Task: estimate the DFT-PBEsol result for the neutral point defect Va_Se in a sheet of NiSe2 (nickel diselenide) (cell size N_atoms = 36).
Answer: theoretical maximum gap around the Fermi energy 0.206 eV and theoretical electronic gap between occupied and empty levels 0.206 eV

Task: estimate the HSE06+D3 result for a two-dimensional (2D) nanosheet of ZrSe2 (zirconium diselenide) (P6_3mc) (1-layer-thick film).
Answer: m_e* 0.38 m0

Q: What does PBEsol+DMFT give for TiIrSi (P-62m)?
A: The largest persistent d-electron local moment in the paramagnet is 0.150 μ_B, the maximum equal-time d-shell moment is 1.591 μ_B and the effective mass enhancement is 1.125.

Task: estimate the TM result for a neutral Te interstitial in Nb3WSeTe7 (Cm) (36-atom cell, from the pure elements) (remark: doubtful: it includes the strain energy of another functional's geometry).
Answer: formation enthalpy 1.7 eV

Task: estimate the DFT-PBEsol result for Pb substituting for In in InGaZnO4 (R3m) (1 in 4).
Answer: theoretical electronic gap between occupied and empty levels 0.000 eV

Task: estimate the vdW-DF2 result for Sr2CaI6 (C2/m).
Answer: hole effective mass (harmonic mean over directions) 0.805 m0

Task: estimate the TM result for Ir2Sn3 (C2/c).
Answer: near-Fermi-level density of states (DOS, window half-width ≈ 0.2 eV) 0.378 states/eV per atom

Task: estimate the DFT (LDA) result for Sc2SiO5 (scandium oxyorthosilicate) (I4_1/amd) (remark: doubtful: it includes the strain energy of another functional's geometry).
Answer: E_f -3.6 eV atom⁻¹